DFT results

zero-bias junction of w-Zn0.67Mg0.33O(0001) with Al-terminated RuAl(001) on both sides, 8 cation planes thick, ordered alloy with zigzag chains of the rarer cation, CsCl-type RuAl strained to fit the film, abrupt single-domain model, at the interface that the polarization points away from by r²SCAN+rVV10 (remark: not checked against measurements; the electrode is strained by up to 5.9%) → N_contacts/A for O(film)–Al(electrode) 11.0 per nm², minimum d(O–Al) across the interface (film O, electrode Al) 1.79 Å, mean interfacial bond length between film O and electrode Al 1.81 Å, N_contacts/A for Zn(film)–Al(electrode) 1.2 per nm², minimum d(Zn–Al) across the interface (film Zn, electrode Al) 2.57 Å, mean interfacial bond length between film Zn and electrode Al 2.57 Å